Computed values

Q: What does DFT-r2SCAN give for ZrNiCu2As2 (P-3m1)?
A: The formation energy per atom is -0.3 eV atom⁻¹.

Q: What does DFT-r2SCAN give for CsMoO2F3 (Imma)?
A: The formation energy per atom is -2.7 eV atom⁻¹.

Task: estimate the r²SCAN+rVV10 result for LiCdPO4 (I-4).
Answer: formation energy per atom -2.2 eV atom⁻¹

Task: estimate the r²SCAN+U result for La2CeO4S (R-3m).
Answer: formation energy per atom -3.6 eV atom⁻¹

As measured, Na2MoO4 (Fd-3m) has a formation enthalpy of -368 kcal/mol (298 K).
Task: estimate the DFT-r2SCAN result for alpha-Na2MoO4.
Answer: formation energy per atom -2.2 eV atom⁻¹

Q: What does r²SCAN+rVV10 give for YAcS3 (Pnma)?
A: The formation energy per atom is -2.5 eV atom⁻¹.

Task: estimate the r²SCAN+rVV10 result for Li2B3N3Te (P321).
Answer: formation energy per atom -1.3 eV atom⁻¹

Task: estimate the DFT-r2SCAN result for YNiTl (P-62m).
Answer: formation energy per atom -0.4 eV atom⁻¹

Task: estimate the r²SCAN+rVV10 result for 2H delafossite AuAlO2.
Answer: formation energy per atom -2.1 eV atom⁻¹

Task: estimate the DFT-HSE06 result for Na3ScBr6 (P-31c).
Answer: formation energy per atom -1.8 eV atom⁻¹

Q: What does r²SCAN+rVV10 give for Tl2BiCu3Se4 (P-1)?
A: The formation energy per atom is -0.3 eV atom⁻¹.

Q: What does DFT-r2SCAN give for K2NaScBr6 (R3)?
A: The formation energy per atom is -2.0 eV atom⁻¹.

Q: What does r²SCAN+rVV10 give for Th2ZnP2O2 (P-4m2)?
A: The formation energy per atom is -2.4 eV atom⁻¹.

Q: What does r²SCAN+rVV10 give for NbIO6 (P-42_1m)?
A: The formation energy per atom is -1.2 eV atom⁻¹.

Task: estimate the r²SCAN+rVV10 result for Rb2PtCl4 (P4/mmm).
Answer: formation energy per atom -1.6 eV atom⁻¹

Task: estimate the DFT-PBEsol result for C15 LaPt2.
Answer: formation energy per atom -1.1 eV atom⁻¹